Computed values

orthorhombic intermetallic Ru₃Ir (100) surface (Pmmn, no. 59), t_film = 6.4 Å by GGA-PBEsol => specific surface energy 2.99 J m-2
trigonal AlSrSiH (11-20) surface (P3m1, no. 156), t_film = 12.6 Å by GGA-PBEsol => specific surface energy 1.03 J m-2
orthorhombic ordered W₀.₇₅Mo₀.₂₅N (010) surface (Pmn2₁, no. 31), t_film = 11.4 Å by r²SCAN => specific surface energy 1.80 J m-2
rhombohedral lanthanum iron tin oxide La₂FeSnO₆ (11-20) surface (R-3, no. 148), t_film = 11.6 Å by r2SCAN+rVV10 (remark: not the ground state; doubtful: it includes the strain energy of another functional's geometry) => specific surface energy 0.91 J m-2